Calculated properties

| Compound | Space group | Theory | Remark | Energy relative to the composition-weighted average of Cd$_2$ZnS$_3$ and Mg$_2$ZnS$_3$ in their I$\bar{4}$m2 forms [meV/atom] |
|---|---|---|---|---|
| MgCd$_3$Zn$_2$S$_6$ | C2 | DFT-r2SCAN | doubtful: it includes the strain energy of another functional's geometry | -0.016 |